Na2Cd12Se2S13 (P1) (start: HSE06) was studied in GW (G0W0 from HSE06), where its calculated band gap equals 1.97 eV.
CoGaSb2 (Pm) was studied in r²SCAN+rVV10, where its E_form equals -0.07 eV/atom.